## MoS3, sheet
LDA results
E<sub>vac</sub> − E<sub>CBM</sub>: 5.75 eV

## Ba2ZrTiO6 (P4/mmm), +2.4% uniaxial strain along [110], other dimensions held
HSE06 results
calculated lowest direct bandgap: 3.250 eV

## MoRu (P-6m2), +1.6% biaxial strain in (0001), no Poisson relaxation
PET-MAD-S 1.6 (machine-learned potential) results
energy relative to the unstrained structure: 9.695 meV/atom
mean in-plane stress σ<sub>∥</sub> (positive = tensile): 6.549 GPa

## Hf<sub>2</sub>WTiO<sub>8</sub> (Cmm2), uniaxial [001] strain of -3.6%
optB88-vdW results
density of electronic states g(E) within roughly 0.4 eV on either side of the Fermi level: 0.380 states/eV per atom
spin polarisation near the Fermi level: 39.90 %
largest local spin magnetic moment μ<sub>spin</sub>: 0.831 μB